First-principles data

1. dissociation of adsorbed H2 into 2 adsorbed H atoms on Ir(211) at an O precoverage of 9.1 nm⁻², 1.09 nm² cell: harmonic transition-state theory on r2SCAN+rVV10//rev-vdW-DF2 (remark: the same calculation in rev-vdW-DF2 missed its lab check on clean surfaces' barriers; the layer rearranges into a lower form than its reference; the layer has a lower arrangement that the search missed; the search may have missed a lower arrangement of the layer; the saddle is mainly another motion than the bond's breaking) log10(k_rev/s⁻¹) at 300 °C, per site at unit coverages 5.8
2. reaction Ru(Cp)* + O* → Ru(cyclo[CCHCHCHCH])* + OH* on Ru(0001): harmonic transition-state theory on rev-vdW-DF2 (remark: this method missed its lab check on barriers; an adsorbate's ring lies on the surface, and has nearly left its metal) log10(k_rev/s⁻¹) at 300 °C, per site at unit coverages 2.4